Simulation summary

When B on C's site next to interstitial F in 4H-SiC (space group P63mc) (4H polytype, charge -1, spin 1/2, on the quasi-cubic site of C, about Cs symmetry, nucleus: Si with 3 C at 1.87 to 1.90 Å and 1 B at 1.91 Å, 1.91 Å from the atom with the most spin) is calculated with PBEsol on HSE06 geometries (remark: this charge is never the stable one; the isotropic part lacks core polarization), the ²⁹Si isotropic hyperfine coupling constant is -15.7 MHz and the ²⁹Si anisotropic hyperfine parameter b (with A∥ = a + 2b) is -6.53 MHz. We ran HSE06 on the complex formed by Au on a lattice site and In on a lattice site in diamond cubic elemental silicon (charge -1, spin 1/2, about Cs symmetry, nucleus: Si with 3 Si at 2.33 to 2.36 Å and 1 In at 2.54 Å, 4.57 Å from the atom with the most spin, mean of 2 alike) (remark: the isotropic part lacks core polarization) and found that its ²⁹Si isotropic hyperfine coupling constant is -11.3 MHz and its ²⁹Si anisotropic hyperfine parameter b (with A∥ = a + 2b) is -3.79 MHz.